Calculated properties

[PBEsol on HSE06 geometries] diamond cubic silicon (#227), substitutional carbon impurity neighboring a substitutional gold impurity, charge -1, spin 1, about C3v symmetry, nucleus: Si with 4 Si at 2.35 to 2.37 Å, 3.82 Å from the atom with the most spin, mean of 6 alike (remark: the isotropic part lacks core polarization): Fermi-contact hyperfine coupling a for silicon-29 = -10.7 MHz, axial component b of the ²⁹Si hyperfine tensor (A∥ = a + 2b) = -1.73 MHz
[transition-state theory on ωB97M-V//r2SCAN+rVV10 with a CCSD(T) cluster correction] amorphous SiO2 surface with 4.1 OH nm⁻², etch step (*O)SiF3 + CF2(g) → SiF3-CF2-*O (CF2 inserting into the Si-O back bond; once the site has reacted with 2 HF), site with one Si atom initially bonded to three F (1.56, 1.57, 1.57 Å) and one O (1.60 Å), 1.45 nm² surface cell (remark: r2SCAN+rVV10 missed its lab check on barriers; one patch of a glass that a learned potential made; one site of one small amorphous model; the surface is metastable, as it has a lower form): log10 r (r in s⁻¹ per free site) from the gas phase at 1 Torr, 25 °C = -10.8, log10 r (r in s⁻¹ per free site) from the gas phase at 1 Torr, 250 °C = -5.9, log10 r (r in s⁻¹ per free site) from the gas phase at 1 Torr, 600 °C = -3.1, log10 of the rate coefficient in s⁻¹ for crossing the activation barrier from the adsorbed state, 25 °C = -6.0, log10 of the rate coefficient in s⁻¹ for crossing the activation barrier from the adsorbed state, 250 °C = 1.1, log10 of the rate coefficient in s⁻¹ for crossing the activation barrier from the adsorbed state, 600 °C = 4.9
[harmonic transition-state theory on optB88-vdW//rev-vdW-DF2] MoF4* → MoF3* + F* on the Si-terminated Mo3Si(110) surface (remark: the same calculation in rev-vdW-DF2 missed its lab check on barriers; a bond is so stretched that an adsorbate may be little more than its pieces): log10 of the forward rate coefficient in s⁻¹ at 200 °C = 11.2, log10 of the forward rate coefficient in s⁻¹ at 300 °C = 11.4, log10 of the forward rate coefficient in s⁻¹ at 400 °C = 11.6
[r2SCAN molecular dynamics] Ge(100)-(2×1), with one SH and one H on each dimer, and every SH on the same side of the row, recoil ejection of SH from the surface, SH with 1 S-Ge bond to the surface given 3.325 eV of translational energy straight out along the normal, its S starting 0.23 Å under the highest atom, single run in a 1.28 nm² cell at 0 K: strongest force attracting the SH species back towards the surface = 1.94 eV/Å, vertical displacement of SH at maximum force = 0.630 Å, off-normal angle of the SH trajectory as it gets clear of the surface = 21 °, in-plane centre-of-mass kinetic energy of the SH group as it comes free = 0.04 eV, kinetic energy of SH in its center-of-mass frame as it clears the surface = 0.00 eV, E_kin of the slab at the instant the ejected SH clears the surface = 0.12 eV
[optB88-vdW//rev-vdW-DF2] *CH2 + *O → *CH + *OH on Rh(211) (remark: the same calculation in rev-vdW-DF2 missed its lab check): activation energy relative to the separately adsorbed reactants = 1.06 eV
[transition-state theory on ωB97M(2)//PBE0-D3(BJ)] gas-phase reaction Si(nPr)Cl3 + HF → Si(nPr)FCl2 + HCl (remark: not checked against measurements; the barrier from the reactants' complex may be much higher): common logarithm of the pseudo-unimolecular rate constant in s⁻¹ at 200 °C with the co-reactant at 100 Pa = -11.1, common logarithm of the pseudo-unimolecular rate constant in s⁻¹ at 300 °C with the co-reactant at 100 Pa = -8.7, common logarithm of the pseudo-unimolecular rate constant in s⁻¹ at 400 °C with the co-reactant at 100 Pa = -7.0
[ωB97M-V/SMD//B3LYP-D4 with no outer waters and a literature proton hydration energy] ionization equilibrium H2S2O3 ⇌ H⁺ + HS2O3⁻ (aqueous), ligand, in any protonation state: thiosulfate (remark: this method missed its lab check; the method's mean absolute error on like measurements is 3.0 log units): acid dissociation constant (pKa) at 25 °C = -11.9, standard Gibbs free energy of reaction at 25 °C = -68.0 kJ/mol
[DFT-PBEsol] BeTa2 (#140), r2SCAN lattice parameters and atomic positions: mean Fermi velocity vF = 4.09 ×10⁵ m/s
[DFT-PBEsol] ZrO2 (Pca2₁), +1% biaxial strain relative to the polar phase's (111) plane, lowest-energy orientation for this phase (remark: not checked against measurements): pseudocubic lattice parameter, shortest axis = 5.070 Å, pseudocubic lattice parameter bpc, with apc ≤ bpc ≤ cpc = 5.086 Å, largest pseudocubic lattice parameter = 5.281 Å
[r2SCAN + Boltzmann transport with a constant relaxation time] Ag5Sr (#191), r2SCAN lattice parameters and atomic positions (remark: this method missed its lab check on Hall coefficients for a constant mean free path): normal Hall coefficient at 295 K (low field along a, negative for n-type conduction) = -0.537 ×10⁻¹⁰ m³/C, RH (ordinary, B → 0, B ∥ c, T = 295 K, negative if electron-like) = -2.44 ×10⁻¹⁰ m³/C, low-field ordinary Hall constant at 295 K, averaged over field directions (positive if hole-like) = -1.17 ×10⁻¹⁰ m³/C
[ωB97M-V//ωB97X-D3(BJ)] gas-phase dissociative electron attachment e⁻ + SiMe(NH2)2 → SiMe(NH2) + NH2⁻ (remark: not checked against measurements): Eth (thermochemical, 0 K) = 2.01 eV
[PBEsol + non-self-consistent spin-orbit coupling on rescaled r2SCAN geometries] Os (osmium) (#194), free-standing 1 nm diameter [0001] nanowire, 24-atom repeat unit, axial transport at 300 K (remark: not checked against measurements; functionals differ widely on its moments): conductance in the ballistic limit = 9.65 G₀, ballistic electrical conductance divided by cross-section area = 0.965 ×10¹⁵ S/m², ballistic conductance per unit area normalised by its bulk value = 0.693, conductivity normalised by its bulk value at the same constant τ = 0.248
[LC-ωPBE-D3(BJ)/SMD//B3LYP-D4] BF2-OSi(OH)3 + H3O⁺ acid hydrolysis reaction in water (B-O cleavage, borosilicate glass cluster model), explicit solvation by 3 further H2O, 1 mol dm⁻³ etchant, by an associative mechanism (remark: this method missed its lab check; no saddle was found, so a constrained structure stands in for it; probably too high, as the hydronium must stay beside the bond): ΔG(isolated reactants → TS3) at 25 °C with B-O bond breaking and H transfer in TS3 = 48.1 kJ/mol
[HSE06 on r2SCAN geometries] amorphous ternary oxide containing indium and zinc in a mole ratio of 1 to 3, O atom (neighbours Zn at 1.97 Å (which has 5 O), In at 2.06 Å (3 O), In at 2.28 Å (6 O); 3.36 Å from the defect) at an O vacancy (charge +1; the missing O was bonded to 2 In and 2 Zn; nearest metals In at 1.8 Å, In at 2.3 Å, Zn at 2.5 Å, Zn at 2.9 Å and Zn at 2.9 Å) (remark: a learned potential made the glass; it may ionize in a larger cell; this form is never the stable one in HSE06): site-projected s spin magnetisation (PAW sphere) = 0.006 electrons, p-projected spin density integrated over the atomic PAW sphere = 0.075 electrons
[r2SCAN+rVV10] anatase TiO2, (001) film strained 50% of the way to the lattice of CaRuO3, space group I41/amd (remark: not checked against measurements): computed energy gap = 2.49 eV
[r2SCAN+rVV10] Be-doped, O-deficient tetragonal HfO2 (P42/nmc) with Be on 6.25% of cation sites and compensating vacancies on 3.12% of O sites, unstressed, disorder represented by a single Hf30Be2O62 quasirandom cell (remark: this method missed its lab check; the tetragonal cell is distorted, and is tetragonal only on average): mean static k value at fixed strain = 31.1, smallest eigenvalue of the static εr tensor at zero strain change = 20.9, intermediate principal static dielectric constant (strain-clamped) = 28.9, highest principal static relative permittivity at constant strain = 43.4